Crystal; Symmetry; System; Method; Remark; Smallest-magnitude principal value of the ¹⁷O hyperfine tensor [MHz]; ¹⁷O A-tensor eigenvalue of intermediate magnitude [MHz]; Principal component of A(¹⁷O) with the largest absolute value [MHz]; Core-polarisation term of the isotropic ¹⁷O HFCC [MHz]
monoclinic ZrO2; P21/c, monoclinic; Sn_Zr center, charge -1, spin 1/2, about C1 symmetry, nucleus: O with 2 Zr at 2.01 to 2.12 Å and 1 Sn at 2.07 Å, 2.07 Å from the atom with the most spin; HSE; this charge is never the stable one; -54.4; -54.5; -82.3; 6.80